DFT results

Within r2SCAN+rVV10, anti-ThCr2Si2-type Gd₂BiO₂(001) on cubic strontium titanate (100) (remark: this method failed a lab check: work of separation) is found to have an interfacial work of separation of 3.12 J/m2.
R-3m KYS2(10-14) on Cmcm InPO4(112) was studied in r2SCAN+rVV10, where its interfacial work of separation equals 0.717 J/m2, its shortest nearest-neighbour distance across the interface equals 2.14 Å and its interfacial dipole shift equals -1.76 eV.
orthorhombic palladium monosilicide (011) on kesterite CZTS(100) was studied in r2SCAN+rVV10 (remark: this method failed a lab check: work of separation), where its interfacial work of separation equals 1.34 J/m2.
hexagonal niobium diboride (0001) on fcc rhodium(111) was studied in r2SCAN+rVV10, where its interfacial work of separation equals 6.03 J/m2, its shortest nearest-neighbour distance across the interface equals 2.44 Å and its ΔΦ (NbB₂ relative to Rh) equals -0.600 eV.
Within r2SCAN+rVV10, nickel(001) on a baddeleyite-structured zirconia(001) substrate (remark: this method failed a lab check: a work of adhesion's change between two substrates) is found to have an interfacial work of separation of 1.90 J/m2, a W_adh (upper limit 2 × metal surface energy) of 1.90 J/m2 and an equilibrium contact angle of 110 degrees. In the lab, Ni on ZrO2 shows a work of adhesion of 0.9 J/m² (liquid metal).
P213 CoSi(100) on P63mc CdS(11-20) was studied in r2SCAN+rVV10 (remark: this method failed a lab check: work of separation), where its interfacial work of separation equals 1.09 J/m2.
F-43m AlAs(110) on Fm-3m MgO(100) was studied in r2SCAN+rVV10, where its interfacial work of separation equals 0.544 J/m2, its shortest nearest-neighbour distance across the interface equals 1.88 Å and its interfacial dipole shift equals 2.63 eV.
Within r2SCAN+rVV10, β-Mo₂N(001) on rock-salt magnesium oxide (100) (remark: this method failed a lab check: work of separation) is found to have an interfacial work of separation of 2.38 J/m2.
Within r2SCAN+rVV10, F-43m ErAuSn(110) on F-43m YNiSb(110) is found to have an interfacial work of separation of 3.13 J/m2, a shortest nearest-neighbour distance across the interface of 2.70 Å and an interfacial dipole shift of 0.691 eV.
P-3m1 Cs2PtC2(10-10) on I-42d CuGaS2(101) was studied in r2SCAN+rVV10, where its interfacial work of separation equals 0.441 J/m2, its shortest nearest-neighbour distance across the interface equals 2.51 Å and its interfacial dipole shift equals -2.06 eV.
I4/mmm Ca4Bi2O(001) on Fm-3m SrTe(100) was studied in r2SCAN+rVV10, where its interfacial work of separation equals 0.950 J/m2, its shortest nearest-neighbour distance across the interface equals 3.13 Å and its interfacial dipole shift equals 0.302 eV.
Within r2SCAN+rVV10, monoclinic niobium diarsenide (101̄) on CsCl-type NdZn(111) is found to have an interfacial work of separation of 2.58 J/m2, a shortest nearest-neighbour distance across the interface of 2.58 Å and a ΔΦ (NbAs₂ relative to NdZn) of 2.65 eV.
Pm-3m MgPd(110) on P-3m1 HfTe2(0001), fit 2 was studied in r2SCAN+rVV10, where its interfacial work of separation equals 0.880 J/m2, its shortest nearest-neighbour distance across the interface equals 2.72 Å and its ΔΦ (MgPd relative to HfTe₂) equals -0.621 eV.
cubic carbon(100) on tetragonal zirconia(001) was studied in r2SCAN+rVV10, where its interfacial work of separation equals 2.91 J/m2, its shortest nearest-neighbour distance across the interface equals 1.42 Å and its interfacial dipole shift equals 1.27 eV.
Fm-3m TiN(100) on P213 FeSi(110), fit 3 was studied in r2SCAN+rVV10 (remark: this method failed a lab check: work of separation), where its interfacial work of separation equals 1.86 J/m2.
cubic hafnium nitride (100) on cubic Laves phase PrPt₂(100) was studied in r2SCAN+rVV10, where its interfacial work of separation equals 2.79 J/m2, its shortest nearest-neighbour distance across the interface equals 2.53 Å and its ΔΦ (HfN relative to PrPt₂) equals -1.64 eV.
R-3m CaCN2(01-12) on P42/mnm TiO2(110) was studied in r2SCAN+rVV10, where its interfacial work of separation equals 0.686 J/m2, its shortest nearest-neighbour distance across the interface equals 1.98 Å and its interfacial dipole shift equals -0.813 eV.
tetragonal silver gallium sulfide (110) on tetragonal zinc fluoride (110) was studied in r2SCAN+rVV10, where its interfacial work of separation equals 0.595 J/m2, its shortest nearest-neighbour distance across the interface equals 1.95 Å and its interfacial dipole shift equals -0.0724 eV.
half-Heusler VFeSb(110) on tetragonal tin dioxide (100) was studied in r2SCAN+rVV10, where its interfacial work of separation equals 2.59 J/m2, its shortest nearest-neighbour distance across the interface equals 1.78 Å and its interfacial dipole shift equals -1.55 eV.
Within r2SCAN+rVV10, tetragonal manganese aluminum (001) on rock-salt lanthanum bismuthide (100) is found to have an interfacial work of separation of 1.39 J/m2, a shortest nearest-neighbour distance across the interface of 2.73 Å and a ΔΦ (MnAl relative to LaBi) of -0.141 eV.
cubic calcium(110) on orthorhombic Fe₃Al₂Si₄(021) was studied in r2SCAN+rVV10, where its interfacial work of separation equals 2.13 J/m2, its shortest nearest-neighbour distance across the interface equals 2.70 Å and its ΔΦ (Ca relative to Fe₃Al₂Si₄) equals -1.93 eV.
hexagonal tungsten diboride (0001) on trigonal BaMg₂Sb₂(0001) was studied in r2SCAN+rVV10 (remark: this method failed a lab check: work of separation), where its interfacial work of separation equals 2.16 J/m2.
zircon-type hafnium silicate (110) on cubic chromium nitride (100) was studied in r2SCAN+rVV10, where its interfacial work of separation equals 1.10 J/m2, its shortest nearest-neighbour distance across the interface equals 1.90 Å and its interfacial dipole shift equals 1.06 eV.
I-42d CuBS2(110) on P63/mmc MoS2(0001) was studied in r2SCAN+rVV10, where its interfacial work of separation equals 0.277 J/m2, its shortest nearest-neighbour distance across the interface equals 3.28 Å and its interfacial dipole shift equals -0.139 eV.
rhombohedral Ba₃W₂O₉(011̄2) on cubic barium stannate (110) was studied in r2SCAN+rVV10, where its interfacial work of separation equals 1.19 J/m2, its shortest nearest-neighbour distance across the interface equals 2.20 Å and its interfacial dipole shift equals -0.448 eV.
hexagonal Ta₄AlC₃(0001) on cubic tantalum nitride (100) was studied in r2SCAN+rVV10, where its interfacial work of separation equals 3.36 J/m2, its shortest nearest-neighbour distance across the interface equals 2.20 Å and its ΔΦ (Ta₄AlC₃ relative to TaN) equals 1.80 eV.
Within r2SCAN+rVV10, cubic SrPd₂(100) on cubic hafnium nitride (100) is found to have an interfacial work of separation of 2.03 J/m2, a shortest nearest-neighbour distance across the interface of 2.29 Å and a ΔΦ (SrPd₂ relative to HfN) of 1.68 eV.
Within r2SCAN+rVV10, rock-salt nickel oxide (100) on tetragonal praseodymium oxybromide (001) is found to have an interfacial work of separation of 0.439 J/m2, a shortest nearest-neighbour distance across the interface of 2.96 Å and an interfacial dipole shift of 0.429 eV.
tetragonal copper tungsten sulfide (001) on cubic gallium arsenide (100) was studied in r2SCAN+rVV10, where its interfacial work of separation equals 0.423 J/m2, its shortest nearest-neighbour distance across the interface equals 2.78 Å and its interfacial dipole shift equals -0.420 eV.
Within r2SCAN+rVV10, Fm-3m Ag(100) on I-4 ZnAl2Te4(100) (remark: this method failed a lab check: work of separation) is found to have an interfacial work of separation of 0.603 J/m2.
Pm-3m FeRh(100) on Pm-3m KMnF3(100) was studied in r2SCAN+rVV10 (remark: this method failed a lab check: work of separation), where its interfacial work of separation equals 1.59 J/m2.
Within r2SCAN+rVV10, orthorhombic silver metagermanate (001) on tetragonal Ca₄Sb₂O(001) is found to have an interfacial work of separation of 1.95 J/m2, a shortest nearest-neighbour distance across the interface of 2.13 Å and an interfacial dipole shift of 1.71 eV.